Relaxed structures from a DFT study of Te on P's site next to a vacancy of Ga in GaP (F-43m)

They can include metastable forms and reference structures, such as a clean host or a free molecule. Learned potentials proposed many of the starting structures, and made any amorphous part.

A periodic cell (Ga127P127Te), relaxed in r2SCAN:
255
Lattice="-10.9039 10.9039 10.9039 10.9039 -10.9039 10.9039 10.9039 10.9039 -10.9039" pbc="T T T"
Ga 10.922 8.194 -8.172
Ga 8.18 10.904 -8.176
P 6.807 6.822 -6.792
P 12.277 6.821 -6.81
P 9.542 9.541 -6.811
P 6.815 12.265 -6.814
Ga 10.931 5.459 -5.43
Ga 8.176 8.185 -5.439
P 6.809 4.093 -4.094
P 12.283 4.09 -4.074
P 9.545 6.816 -4.085
P 6.812 9.544 -4.083
P 4.091 12.265 -4.093
Ga 10.909 2.731 -2.72
Ga 16.356 2.727 -2.722
Ga 8.175 5.451 -2.73
Ga 13.639 5.458 -2.713
Ga 5.451 8.161 -2.74
Ga 10.906 8.181 -2.721
Ga 2.732 10.897 -2.733
Ga 8.176 10.906 -2.722
Ga 5.452 13.629 -2.729
Ga 2.731 16.357 -2.729
P 6.814 1.365 -1.365
P 12.268 1.361 -1.36
P 17.717 1.362 -1.359
P 4.089 4.087 -1.369
P 9.54 4.091 -1.364
P 14.997 4.09 -1.355
P 1.365 6.811 -1.366
P 6.814 6.811 -1.365
P 12.27 6.82 -1.358
P 4.092 9.531 -1.371
P 9.538 9.541 -1.362
P 1.373 12.263 -1.368
P 6.813 12.268 -1.362
P 4.091 14.994 -1.365
P 1.368 17.722 -1.365
Ga 0 0.002 0
Ga 5.452 0.002 -0.002
Ga 10.898 0.002 0.001
Ga 16.353 0 0.001
Ga 2.726 2.727 -0.004
Ga 8.177 2.726 -0.002
Ga 13.63 2.727 0.003
Ga 5.452 5.446 -0.004
Ga -0.001 5.452 -0.001
Ga 10.904 5.454 0.001
Ga 2.735 8.166 -0.005
Ga 8.175 8.176 -0.001
Ga 0.027 10.883 -0.006
Ga 5.453 10.897 -0.005
Ga 2.733 13.627 -0.003
Ga 0.017 16.355 0
P 1.372 -1.354 1.361
P 6.814 -1.361 1.363
P 12.257 -1.36 1.367
P 17.717 -1.362 1.366
P -1.364 1.363 1.364
P 4.091 1.367 1.361
P 9.538 1.365 1.364
P 14.992 1.361 1.366
P 1.362 4.089 1.362
P 6.815 4.087 1.362
P 12.266 4.09 1.364
P -1.364 6.817 1.362
P 4.093 6.808 1.363
P 9.537 6.812 1.363
P 1.379 9.528 1.364
P 6.813 9.538 1.362
P 12.257 9.54 1.367
P -1.325 12.244 1.358
P 4.092 12.264 1.362
P 9.537 12.266 1.364
P 1.374 14.994 1.364
P -1.336 17.739 1.355
Ga 5.453 -2.724 2.728
Ga 2.731 0.007 2.727
Ga 8.178 -0.001 2.727
Ga 13.629 -0.004 2.728
Ga 0 2.726 2.726
Ga 5.453 2.726 2.726
Ga 10.904 2.725 2.726
Ga 16.357 2.726 2.726
Ga 2.726 5.449 2.725
Ga 8.176 5.449 2.726
Ga -2.728 5.455 2.727
Ga 13.629 5.456 2.725
Ga 0.004 8.174 2.722
Ga 5.452 8.174 2.725
Ga 10.898 8.177 2.727
Ga 2.732 10.901 2.727
Ga 8.176 10.903 2.725
Ga 0.015 13.631 2.725
Ga 5.454 13.63 2.726
Ga 2.734 16.36 2.73
Ga -2.636 16.437 2.801
P 6.813 -4.09 4.089
P 4.091 -1.359 4.09
P 9.54 -1.366 4.09
P 14.992 -1.369 4.089
P 1.362 1.363 4.089
P 6.815 1.363 4.09
P 12.267 1.362 4.089
P -1.366 4.089 4.087
P 4.087 4.087 4.09
P 9.54 4.088 4.089
P 14.995 4.091 4.086
P 1.363 6.813 4.091
P 6.813 6.812 4.089
P 12.264 6.816 4.089
P -1.357 9.541 4.089
P 4.091 9.538 4.091
P 9.534 9.538 4.09
P -4.038 12.23 4.127
P 1.37 12.266 4.091
P 6.814 12.266 4.09
P -1.324 14.997 4.114
P 4.092 14.995 4.093
Ga 13.629 -2.741 5.448
Ga 16.355 -0.004 5.449
Ga 13.636 2.725 5.446
Ga -0.007 5.453 5.449
Ga 10.904 5.452 5.45
Ga -2.731 8.183 5.449
Ga 10.902 -5.454 5.454
Ga 5.453 -5.447 5.459
Ga 2.732 -2.719 5.459
Ga 8.177 -2.73 5.451
Ga 0.001 0.001 5.456
Ga 5.451 0.003 5.456
Ga 10.906 -0.005 5.45
Ga -2.727 2.726 5.453
Ga 2.724 2.725 5.455
Ga 8.18 2.724 5.452
Ga -5.452 5.455 5.451
Ga 5.449 5.451 5.452
Ga 2.726 8.177 5.453
Ga 8.175 8.175 5.451
Ga 0.003 10.906 5.452
Ga 5.453 10.903 5.453
Ga 10.897 10.905 5.452
Ga -2.724 13.646 5.456
Ga 2.732 13.631 5.456
P 6.813 -6.814 6.818
P 12.256 -6.819 6.819
P 4.092 -4.08 6.826
P 9.538 -4.09 6.816
P 14.997 -4.112 6.794
P 1.366 -1.359 6.821
P 6.813 -1.368 6.811
P 12.269 -1.369 6.812
P -1.364 1.363 6.817
P 4.088 1.364 6.82
P 9.543 1.359 6.815
P -4.09 4.09 6.813
P 1.352 4.087 6.81
P 6.813 4.086 6.813
P 12.277 4.091 6.806
P -1.367 6.819 6.813
P 4.085 6.811 6.818
P 9.54 6.814 6.815
P 1.363 9.54 6.816
P 6.814 9.539 6.817
P 12.262 9.542 6.815
P -4.093 9.551 6.807
P -1.357 12.268 6.817
P 4.091 12.265 6.819
P 9.534 12.265 6.819
Ga 10.897 -8.178 8.18
Ga 8.175 -5.45 8.181
Ga 13.628 -5.458 8.167
Ga 5.452 -2.712 8.195
Ga 10.905 -2.73 8.176
Ga 2.726 0.005 8.191
Ga 8.177 -0.013 8.17
Ga -0.002 2.726 8.184
Ga 5.453 2.729 8.182
Ga 10.923 2.721 8.161
Ga 2.71 5.447 8.172
Ga 8.176 5.448 8.171
Ga -2.728 5.453 8.176
Ga -5.455 8.183 8.174
Ga -0.003 8.178 8.179
Ga 5.447 8.18 8.176
Ga 10.904 8.179 8.177
Ga -2.73 10.907 8.174
Ga 2.727 10.903 8.18
Ga 8.175 10.904 8.181
Ga -5.455 13.625 8.168
P 12.264 -9.54 9.541
P 9.536 -6.814 9.545
P 6.814 -4.086 9.545
P 9.545 -1.366 9.54
P 6.811 1.343 9.532
P 1.361 1.366 9.549
P -1.368 4.091 9.54
P 4.058 4.073 9.534
P 9.569 4.098 9.518
P -4.09 6.819 9.537
P 1.357 6.813 9.542
P 6.819 6.815 9.541
P -6.816 9.545 9.538
P -1.366 9.543 9.539
P 4.085 9.537 9.546
P 9.54 9.54 9.542
P 4.093 -1.341 9.564
Ga 8.269 2.656 10.822
Ga 5.369 5.507 10.848
Ga 8.175 -8.177 10.907
Ga 5.452 -5.447 10.911
Ga 2.725 -2.714 10.911
Ga 8.175 -2.72 10.906
Ga -0.002 0 10.907
Ga -2.727 2.725 10.905
Ga -0.003 5.448 10.909
Ga -5.451 5.454 10.902
Ga -8.173 8.181 10.903
Ga -2.728 8.179 10.904
Ga 2.711 8.182 10.909
Ga 8.176 8.184 10.908
Ga 5.423 0.056 10.966
Ga 2.738 2.696 10.954
P 6.814 -6.813 12.269
P 4.088 -4.083 12.27
P 6.81 -1.356 12.264
P -4.09 4.09 12.266
P 1.355 4.089 12.269
P -6.812 6.818 12.266
P -1.367 6.815 12.266
P 4.059 6.82 12.284
P 4.104 1.42 12.358
Te 6.651 3.87 12.483
Ga 5.448 -2.715 13.635
Ga 2.725 0.028 13.613
Ga 8.181 -0.002 13.614
Ga 0 2.723 13.633
Ga -2.727 5.45 13.631
Ga -0.001 8.17 13.632
Ga 5.453 8.173 13.627
Ga 2.743 5.398 13.666
P 4.11 3.986 14.93
P 6.813 -4.085 14.991
P 4.073 -1.357 14.986
P 1.35 1.358 15.001
P -1.367 4.088 14.994
P 1.362 6.805 14.991
Ga 5.424 0.015 16.343
Ga 2.726 2.75 16.33
Ga 5.415 5.384 16.3
Ga 2.723 -2.721 16.353
Ga -2.728 2.727 16.358
P 4.088 -4.086 17.716
P 4.072 1.372 17.714
Ga 2.723 0.004 19.078

A periodic cell (Ga127P127Te), relaxed in HSE06:
255
Lattice="-10.9302 10.9302 10.9302 10.9302 -10.9302 10.9302 10.9302 10.9302 -10.9302" pbc="T T T"
P 9.561 12.296 -9.561
Ga 10.932 8.201 -8.192
Ga 8.197 10.93 -8.195
P 6.805 6.83 -6.799
P 12.3 6.835 -6.827
P 9.558 9.559 -6.827
P 6.83 12.295 -6.83
Ga 8.187 8.198 -5.454
Ga 10.927 10.93 -5.464
Ga 8.194 13.664 -5.466
Ga 10.949 5.472 -5.445
P 6.813 4.115 -4.099
P 12.307 4.1 -4.086
P 9.564 6.833 -4.093
P 6.828 9.567 -4.091
P 4.102 12.296 -4.102
P 9.56 12.296 -4.099
Ga 10.933 2.738 -2.723
Ga 16.396 2.734 -2.73
Ga 8.189 5.465 -2.734
Ga 13.669 5.47 -2.722
Ga 5.459 8.186 -2.739
Ga 10.929 8.2 -2.729
Ga 2.739 10.925 -2.738
Ga 8.195 10.932 -2.729
Ga 5.465 13.663 -2.734
Ga 2.734 16.397 -2.732
P 1.361 1.367 -1.361
P 6.83 1.37 -1.362
P 12.297 1.366 -1.362
P 17.759 1.366 -1.362
P 4.097 4.1 -1.368
P 9.562 4.104 -1.365
P 15.032 4.1 -1.36
P 1.366 6.831 -1.363
P 6.831 6.833 -1.364
P 12.299 6.838 -1.361
P 4.102 9.56 -1.368
P 9.564 9.567 -1.363
P 1.376 12.294 -1.372
P 6.83 12.299 -1.365
P 4.101 15.031 -1.367
P 1.367 17.764 -1.365
Ga -0.003 0.001 0.003
Ga 5.465 0.001 0.002
Ga 10.927 0.002 0.004
Ga 16.393 0 0.001
Ga 2.732 2.735 -0.002
Ga 8.198 2.734 0.002
Ga 13.664 2.734 0.004
Ga 0 5.465 0
Ga 5.465 5.462 -0.002
Ga 10.93 5.468 0.002
Ga 2.74 8.19 -0.002
Ga 8.196 8.199 0.001
Ga 0.028 10.91 -0.009
Ga 5.465 10.928 -0.002
Ga 2.737 13.662 -0.002
Ga 0.009 16.393 0.003
P 1.365 -1.366 1.368
P 6.831 -1.365 1.368
P 12.289 -1.364 1.371
P 17.758 -1.365 1.371
P 4.097 1.368 1.367
P 9.563 1.369 1.369
P 15.029 1.365 1.369
P 1.365 4.099 1.367
P 6.832 4.1 1.367
P 12.297 4.102 1.367
P -1.366 6.832 1.367
P 4.103 6.828 1.368
P 9.564 6.835 1.367
P 1.38 9.554 1.368
P 6.831 9.566 1.368
P -1.329 12.277 1.355
P 4.1 12.297 1.366
P 1.373 15.03 1.367
P -1.365 17.761 1.364
Ga 5.466 -2.732 2.733
Ga 2.731 0.002 2.733
Ga 8.2 -0.002 2.734
Ga 13.665 -0.005 2.735
Ga -0.002 2.734 2.732
Ga 5.465 2.733 2.732
Ga 10.933 2.733 2.733
Ga 16.396 2.733 2.733
Ga 2.731 5.466 2.731
Ga 8.198 5.467 2.733
Ga 13.662 5.469 2.734
Ga 0.002 8.197 2.729
Ga 5.465 8.198 2.732
Ga 10.927 8.202 2.737
Ga 2.736 10.931 2.733
Ga 8.197 10.932 2.734
Ga 0.01 13.664 2.733
Ga 5.466 13.663 2.733
Ga 2.737 16.398 2.736
Ga -2.682 16.455 2.816
P 4.099 -1.365 4.098
P 9.567 -1.37 4.097
P 15.028 -1.374 4.101
P 1.362 1.366 4.099
P 6.832 1.367 4.098
P 12.3 1.366 4.097
P -1.372 4.1 4.096
P 4.097 4.099 4.098
P 9.566 4.101 4.098
P 15.032 4.102 4.097
P -4.101 6.837 4.099
P 1.365 6.833 4.1
P 6.832 6.833 4.099
P 12.296 6.835 4.1
P -1.364 9.568 4.1
P 4.101 9.566 4.1
P 9.563 9.569 4.103
P 1.37 12.298 4.102
P 6.832 12.298 4.101
P -1.339 15.03 4.122
P 4.1 15.029 4.102
P -4.036 12.243 4.164
Ga 5.467 -5.465 5.467
Ga 10.935 -5.463 5.471
Ga 2.735 -2.727 5.468
Ga 8.2 -2.74 5.458
Ga 13.66 -2.747 5.468
Ga 5.465 0.001 5.462
Ga 10.936 -0.005 5.46
Ga 16.394 -0.005 5.463
Ga 2.728 2.734 5.462
Ga 8.201 2.732 5.461
Ga 13.67 2.731 5.459
Ga -5.466 5.469 5.466
Ga -0.01 5.47 5.46
Ga 5.462 5.468 5.461
Ga 10.93 5.467 5.464
Ga -2.739 8.206 5.465
Ga 2.73 8.203 5.463
Ga 8.197 8.2 5.465
Ga -0.001 10.936 5.467
Ga 5.466 10.932 5.467
Ga -2.735 13.695 5.488
Ga 2.736 13.664 5.47
P 6.831 -6.831 6.834
P 12.284 -6.83 6.845
P 4.098 -4.098 6.833
P 9.561 -4.099 6.832
P 15.03 -4.111 6.826
P 1.366 -1.363 6.835
P 6.83 -1.376 6.818
P 12.299 -1.368 6.83
P 4.097 1.368 6.828
P 9.571 1.364 6.822
P -4.099 4.102 6.832
P 1.354 4.1 6.821
P 6.831 4.1 6.825
P 12.308 4.102 6.821
P -6.832 6.835 6.833
P -1.371 6.838 6.83
P 4.096 6.835 6.828
P 9.563 6.834 6.831
P -4.103 9.573 6.833
P 1.364 9.567 6.833
P 6.831 9.565 6.833
P -1.365 12.3 6.838
P 4.1 12.296 6.836
P 9.56 12.298 6.838
Ga 10.925 -8.193 8.203
Ga 8.198 -5.465 8.199
Ga 13.658 -5.464 8.193
Ga 5.469 -2.733 8.195
Ga 10.934 -2.737 8.195
Ga 2.731 0.006 8.199
Ga 8.208 -0.02 8.171
Ga -0.009 2.738 8.196
Ga 5.466 2.734 8.188
Ga 10.951 2.727 8.178
Ga -2.734 5.468 8.199
Ga 2.713 5.473 8.179
Ga 8.195 5.463 8.189
Ga -5.469 8.202 8.202
Ga -0.003 8.2 8.199
Ga 5.46 8.202 8.196
Ga 10.929 8.2 8.199
Ga -8.2 10.939 8.199
Ga -2.737 10.936 8.202
Ga 2.732 10.93 8.202
Ga 8.196 10.932 8.201
Ga -5.466 13.661 8.195
P 6.844 1.347 9.527
P 4.076 4.101 9.537
P 9.593 4.108 9.535
P 9.558 -6.831 9.571
P 6.831 -4.098 9.565
P 4.099 -1.363 9.562
P 9.569 -1.369 9.559
P 1.361 1.37 9.563
P -1.367 4.104 9.567
P -4.099 6.835 9.565
P 1.362 6.833 9.565
P 6.834 6.832 9.562
P -6.835 9.568 9.566
P -1.369 9.567 9.565
P 4.095 9.559 9.57
P 9.561 9.562 9.568
Ga 8.289 2.666 10.84
Ga 8.194 -8.196 10.934
Ga 5.466 -5.461 10.934
Ga 2.733 -2.724 10.937
Ga 8.204 -2.735 10.925
Ga -0.004 0.006 10.935
Ga 5.491 0 10.92
Ga -2.733 2.734 10.93
Ga 2.71 2.765 10.932
Ga -5.465 5.466 10.931
Ga 0.002 5.465 10.94
Ga 5.383 5.525 10.88
Ga -8.197 8.2 10.932
Ga -2.733 8.199 10.933
Ga 2.722 8.198 10.942
Ga 8.192 8.203 10.937
P 4.034 1.311 12.231
P 6.829 -6.829 12.299
P 4.099 -4.093 12.299
P 1.366 -1.357 12.301
P 6.836 -1.369 12.293
P -1.369 1.37 12.299
P -4.099 4.1 12.297
P 1.368 4.115 12.316
P -6.831 6.833 12.297
P -1.368 6.833 12.298
P 4.068 6.829 12.323
Te 6.64 3.837 12.488
Ga 8.206 0.001 13.639
Ga 8.194 -5.462 13.663
Ga 5.462 -2.725 13.667
Ga 2.717 0.016 13.699
Ga 0.004 2.731 13.665
Ga 2.787 5.391 13.747
Ga -2.729 5.462 13.664
Ga 0.008 8.186 13.669
Ga 5.466 8.19 13.663
P 4.189 3.947 14.942
P 4.094 -1.363 15.035
P -1.364 4.1 15.032
P -4.1 6.828 15.026
P 1.374 6.819 15.028
P 1.364 1.387 15.054
Ga 5.381 5.392 16.343
Ga 2.728 -2.729 16.401
Ga 0 0.009 16.398
Ga 5.43 0.015 16.413
Ga -2.73 2.735 16.397
Ga 2.758 2.807 16.371
P 1.363 -1.362 17.766
P 4.075 1.386 17.765

A periodic cell (Ga127P127Te, net moment 2 μB), relaxed in HSE06:
255
Lattice="-10.9302 10.9302 10.9302 10.9302 -10.9302 10.9302 10.9302 10.9302 -10.9302" pbc="T T T"
Ga 10.926 10.931 -10.928
P 9.56 12.296 -9.561
Ga 10.933 8.202 -8.193
Ga 8.196 10.929 -8.195
P 6.806 6.828 -6.801
P 12.3 6.834 -6.828
P 9.557 9.559 -6.827
P 6.829 12.295 -6.831
Ga 8.186 8.197 -5.454
Ga 10.926 10.929 -5.464
Ga 8.193 13.663 -5.466
Ga 10.948 5.471 -5.445
P 6.814 4.112 -4.098
P 12.306 4.099 -4.086
P 9.563 6.832 -4.093
P 6.827 9.565 -4.092
P 4.101 12.295 -4.102
P 9.559 12.295 -4.099
Ga 10.931 2.737 -2.724
Ga 16.395 2.733 -2.73
Ga 8.189 5.464 -2.734
Ga 13.668 5.469 -2.722
Ga 5.459 8.184 -2.741
Ga 10.928 8.2 -2.729
Ga 2.738 10.924 -2.738
Ga 8.194 10.931 -2.729
Ga 5.464 13.662 -2.735
Ga 2.734 16.396 -2.733
P 1.359 1.367 -1.361
P 6.829 1.369 -1.363
P 12.296 1.365 -1.362
P 17.758 1.365 -1.363
P 4.096 4.099 -1.368
P 9.561 4.103 -1.365
P 15.031 4.099 -1.36
P 1.366 6.83 -1.364
P 6.829 6.832 -1.364
P 12.298 6.837 -1.361
P 4.101 9.558 -1.37
P 9.563 9.566 -1.363
P 1.375 12.293 -1.373
P 6.829 12.298 -1.365
P 4.1 15.03 -1.368
P 1.366 17.763 -1.366
Ga 5.464 0.001 0.002
Ga 10.926 0.001 0.003
Ga 16.392 -0.001 0.001
Ga 2.731 2.734 -0.002
Ga 8.197 2.733 0.001
Ga 13.663 2.733 0.004
Ga 19.123 2.733 0.004
Ga -0.002 5.465 0
Ga 5.464 5.461 -0.002
Ga 10.929 5.468 0.002
Ga 2.739 8.19 -0.002
Ga 8.194 8.198 0
Ga 0.026 10.91 -0.009
Ga 5.464 10.927 -0.003
Ga 2.736 13.661 -0.003
Ga 0.009 16.393 0.002
P 1.365 -1.366 1.367
P 6.83 -1.366 1.367
P 12.289 -1.365 1.37
P 17.757 -1.366 1.37
P 4.096 1.368 1.367
P 9.562 1.368 1.368
P 15.028 1.364 1.368
P 1.363 4.099 1.367
P 6.831 4.099 1.367
P 12.296 4.101 1.367
P -1.368 6.832 1.367
P 4.101 6.827 1.367
P 9.563 6.834 1.367
P 1.379 9.554 1.368
P 6.83 9.565 1.367
P -1.331 12.277 1.355
P 4.099 12.296 1.366
P 1.373 15.029 1.367
P -1.363 17.763 1.363
Ga 5.465 -2.733 2.733
Ga 2.731 0.002 2.732
Ga 8.2 -0.003 2.733
Ga 13.664 -0.006 2.734
Ga -0.004 2.733 2.732
Ga 5.464 2.733 2.732
Ga 10.932 2.732 2.733
Ga 16.395 2.732 2.733
Ga 2.729 5.465 2.731
Ga 8.197 5.466 2.732
Ga 13.662 5.468 2.734
Ga 0 8.198 2.729
Ga 5.464 8.197 2.732
Ga 10.926 8.201 2.736
Ga 2.735 10.931 2.733
Ga 8.195 10.931 2.733
Ga 0.009 13.664 2.732
Ga 5.465 13.663 2.733
Ga 2.736 16.398 2.736
Ga -2.678 16.456 2.814
P 4.098 -1.365 4.098
P 9.567 -1.372 4.096
P 15.027 -1.375 4.1
P 1.361 1.365 4.098
P 6.831 1.366 4.097
P 12.299 1.365 4.096
P -1.373 4.1 4.096
P 4.095 4.099 4.098
P 9.565 4.1 4.097
P 15.031 4.101 4.096
P 1.363 6.833 4.099
P 6.83 6.832 4.099
P 12.295 6.834 4.099
P -1.368 9.57 4.099
P 4.099 9.565 4.099
P 9.561 9.567 4.102
P 1.369 12.297 4.101
P 6.83 12.298 4.1
P -1.34 15.029 4.122
P 4.099 15.029 4.102
P -4.048 12.251 4.159
Ga 5.466 -5.465 5.467
Ga 10.935 -5.465 5.47
Ga 2.734 -2.728 5.468
Ga 8.2 -2.741 5.458
Ga 13.66 -2.749 5.467
Ga 5.464 0 5.462
Ga 10.935 -0.007 5.459
Ga 16.393 -0.006 5.463
Ga 2.727 2.733 5.462
Ga 8.2 2.73 5.46
Ga 13.669 2.73 5.458
Ga -5.467 5.468 5.466
Ga -0.011 5.469 5.459
Ga 5.461 5.467 5.461
Ga 10.93 5.466 5.463
Ga -2.74 8.206 5.465
Ga 2.729 8.202 5.463
Ga 8.196 8.199 5.464
Ga 13.657 8.2 5.47
Ga -0.002 10.936 5.467
Ga 5.464 10.932 5.466
Ga -2.737 13.69 5.486
Ga 2.735 13.663 5.47
P 6.83 -6.832 6.834
P 12.283 -6.832 6.845
P 4.098 -4.097 6.834
P 9.561 -4.1 6.831
P 15.03 -4.115 6.823
P 1.365 -1.364 6.834
P 6.829 -1.377 6.818
P 12.298 -1.37 6.829
P 4.095 1.367 6.828
P 9.57 1.363 6.822
P -4.1 4.101 6.831
P 1.352 4.099 6.821
P 6.83 4.099 6.824
P 12.307 4.101 6.82
P -6.833 6.834 6.833
P -1.372 6.837 6.829
P 4.094 6.834 6.828
P 9.563 6.833 6.83
P -4.104 9.572 6.833
P 1.363 9.566 6.832
P 6.83 9.565 6.832
P -1.366 12.299 6.837
P 4.099 12.295 6.836
P 9.558 12.297 6.838
Ga 10.924 -8.194 8.204
Ga 8.197 -5.465 8.199
Ga 13.657 -5.465 8.193
Ga 5.468 -2.732 8.197
Ga 10.933 -2.738 8.194
Ga 2.73 0.005 8.199
Ga 8.206 -0.021 8.171
Ga -0.009 2.736 8.196
Ga 5.465 2.734 8.188
Ga 10.951 2.726 8.176
Ga -2.735 5.468 8.198
Ga 2.712 5.471 8.179
Ga 8.195 5.463 8.188
Ga -5.47 8.201 8.201
Ga -0.005 8.2 8.199
Ga 5.459 8.202 8.195
Ga 10.928 8.199 8.199
Ga -8.201 10.938 8.2
Ga -2.737 10.935 8.202
Ga 2.731 10.929 8.201
Ga 8.194 10.931 8.201
Ga -5.468 13.66 8.195
P 6.842 1.346 9.527
P 4.075 4.099 9.537
P 9.594 4.108 9.533
P 9.556 -6.831 9.571
P 6.83 -4.098 9.565
P 4.098 -1.361 9.564
P 9.568 -1.37 9.559
P 1.36 1.369 9.563
P -1.368 4.103 9.566
P -4.1 6.834 9.564
P 1.36 6.832 9.564
P 6.834 6.833 9.56
P -6.835 9.567 9.566
P -1.37 9.566 9.565
P 4.094 9.558 9.57
P 9.56 9.562 9.567
Ga 8.291 2.665 10.836
Ga 5.464 -5.462 10.934
Ga 2.732 -2.724 10.937
Ga 8.201 -2.734 10.926
Ga -0.004 0.004 10.934
Ga 5.487 0.005 10.927
Ga -2.735 2.733 10.93
Ga 2.711 2.76 10.934
Ga -5.466 5.466 10.931
Ga 0.001 5.464 10.939
Ga 5.383 5.526 10.875
Ga -8.198 8.199 10.931
Ga -2.734 8.198 10.933
Ga 2.721 8.197 10.941
Ga 8.191 8.202 10.936
P 4.037 1.32 12.244
P 6.828 -6.83 12.299
P 4.098 -4.093 12.299
P 1.364 -1.358 12.301
P 6.834 -1.368 12.293
P -1.371 1.369 12.298
P -4.1 4.099 12.296
P 1.365 4.112 12.313
P -6.832 6.832 12.297
P -1.369 6.832 12.298
P 4.068 6.828 12.321
Te 6.646 3.843 12.482
Ga 8.2 0.006 13.641
Ga 8.193 -5.462 13.663
Ga 5.461 -2.725 13.667
Ga 2.716 0.015 13.697
Ga 0.002 2.73 13.665
Ga 2.786 5.388 13.741
Ga -2.731 5.461 13.664
Ga 0.008 8.184 13.669
Ga 5.466 8.189 13.662
P 4.183 3.945 14.945
P 6.828 -4.093 15.029
P 4.093 -1.363 15.035
P -1.366 4.099 15.031
P -4.101 6.827 15.026
P 1.375 6.815 15.027
P 1.361 1.384 15.053
Ga 5.386 5.388 16.342
Ga -0.003 0.007 16.399
Ga 5.43 0.015 16.411
Ga -2.732 2.734 16.397
Ga 2.754 2.801 16.373
P 1.362 -1.363 17.766
P 4.074 1.384 17.766
